We ran HSE06 on r2SCAN geometries on an In atom (bonded to 5 O at 2.13 to 2.16 Å) in amorphous 3:1:1 indium-gallium-zinc oxide (quenched sample no. 6, free of defects) (remark: such values missed their lab check, which had only other elements; a learned potential made the glass) and found that its quadrupole coupling C_Q of ¹¹⁵In is 225 MHz.
When an In atom (bonded to 7 O at 2.10 to 2.55 Å) in non-crystalline In-Zn oxide of metal composition In:Zn = 5:1 (quenched sample no. 3, free of defects) is calculated with HSE06 on r2SCAN geometries (remark: such values missed their lab check, which had only other elements; a learned potential made the glass), the quadrupole coupling C_Q of ¹¹⁵In is 179 MHz.